DFT results

We ran PBE on LaPTe3 in P21/m and found that its crystallographic density D_x is 6.095 g/cm3, its average nearest-neighbor distance is 2.655 Å, its lattice parameter a is 5.982 Å, its lattice parameter b is 7.190 Å, its c is 7.167 Å and its angle between the a and c axes of the conventional cell is 102.3 degrees.